Simulation summary

RPBE//rev-vdW-DF2 gives the reaction Rh(MeCp)(chd)* → Rh(cyclo[CH2CHCHCHCHCH])(MeCp)* + H* on Rh(111) precovered with 7.6 CO per nm² (1.57 nm² cell, chd: 1,3-cyclohexadiene) (remark: the barrier may be too high, as the path starts above the reactants' lowest state) an energy of the transition state less that on the clean surface, both relative to the gas of -0.10 eV.